Computed values

At the DFT-LDA level, Cd3Ga2SiO8 (Cm) shows an a-axis lattice constant of 17.78 Å, a unit-cell parameter b of 3.106 Å, a lattice parameter c of 5.855 Å, a density of 6.570 g/cm³, a mean distance to the closest neighbouring atom of 1.921 Å and a conventional unit-cell parameter β of 98.46 °.
According to GGA-PBEsol, Pb5SnS4Se2 (P1) (under biaxial strain of +1% in the (001) plane) has an a-axis lattice constant of 4.243 Å, a unit-cell parameter b of 8.488 Å, a lattice parameter c of 9.395 Å, a density of 7.467 g/cm³, a mean distance to the closest neighbouring atom of 2.912 Å and a perpendicular strain ε_⊥ along the (001) normal of -0.168 %.
At the GGA-PBE level, Si2GeSn (P-4m2) (under uniaxial strain of +0.8% in the [110] direction) shows an a-axis lattice constant of 4.133 Å, a lattice parameter c of 5.836 Å, a density of 4.122 g/cm³, a mean distance to the closest neighbouring atom of 2.501 Å, a shortest Sn–neighbor distance in the first coordination shell of 2.593 Å and a first-shell Sn bond distance (max.) of 2.593 Å.
According to GGA-PBE, AlNbO4 (P-4m2) has an a-axis lattice constant of 3.406 Å, a lattice parameter c of 5.227 Å, a density of 5.035 g/cm³ and a mean distance to the closest neighbouring atom of 1.911 Å.
According to rev-vdW-DF2, MoVS4 (P-6m2) has an a-axis lattice constant of 3.164 Å, a lattice parameter c of 12.07 Å, a density of 4.365 g/cm³, a mean distance to the closest neighbouring atom of 2.380 Å, a shortest Mo–neighbor distance in the first coordination shell of 2.407 Å and a first-shell Mo bond distance (max.) of 2.407 Å.
At the GGA-PBE level, InGa3N4 (Pm) shows an a-axis lattice constant of 5.382 Å, a unit-cell parameter b of 3.299 Å, a lattice parameter c of 5.751 Å, a density of 6.178 g/cm³, a mean distance to the closest neighbouring atom of 1.985 Å and a conventional unit-cell parameter β of 90.09 °.
According to GGA-PBE, BiAlO3 (Pmm2) (at a pressure of 6 GPa) has an a-axis lattice constant of 2.983 Å, a unit-cell parameter b of 3.886 Å, a lattice parameter c of 5.149 Å, a density of 7.902 g/cm³, a mean distance to the closest neighbouring atom of 1.992 Å and a shortest O–neighbor distance in the first coordination shell of 1.896 Å. In the lab, BiAlO3 (perovskite, R3c) at ambient pressure shows a density of 8.201 g/cm³ (from unit-cell volume).
At the GGA-PBEsol level, LiNbO3-type MnTiO3 (under biaxial strain of -2.25% in the (0001) plane) shows an a-axis lattice constant of 5.002 Å, a lattice parameter c of 14.15 Å, a density of 4.899 g/cm³, a mean distance to the closest neighbouring atom of 1.911 Å, a shortest Mn–neighbor distance in the first coordination shell of 2.021 Å and a first-shell Mn bond distance (max.) of 2.161 Å. As measured, unstrained MnTiO3 (II, R3c) has a = 5.205, c = 13.699 Å (298 K). As measured, unstrained MnTiO3 (LiNbO3 structure (MnTiO3-II), R3c) has a density of 4.68 g/cm³.